DFT results

r2SCAN+rVV10 predicts that CsKGeS3 (C2/m) has an electron density of states mass of 1.3 m_e, an effective density of conduction states at 300 K of 3.7e+19 per cm³, a distance to the next conduction band of 0.78 eV, a hole mass of 4.0 m_e, a hole density of states mass of 4.8 m_e and an effective density of valence states at 300 K of 2.6e+20 per cm³.